We ran DFT-LDA on the (010) surface of Au2Ag (Immm) (8.2 Å film) and found that its N(E) within ~0.2 eV of EF is 0.330 states/eV per atom.
We ran GGA-PBE on a neutral Al_Sc center (site 1 of 2) in ordered Sc0.75Al0.25N (C2/m) (32-atom cell, from the pure elements) and found that its formation energy is 1.69 eV.
When Ge2 S4 Se4 Si1 Sn1 (Pm) is calculated with PBE+D3(BJ), the bulk modulus is 39 GPa.
When the (010) surface of Si2GeN4 (P21/m) (4.4 Å film) is calculated with HSE06@PBE, the E_vac − E_VBM is 6.77 eV.